Crystal & Case & Functional & Remark & Conduction band minimum below the vacuum level [eV] \\
\hline
NaFeGe$_{2}$O$_{6}$ pyroxene & (001) slab, 7.9 Å thick film & r2SCAN & not the ground state & 6.42 \\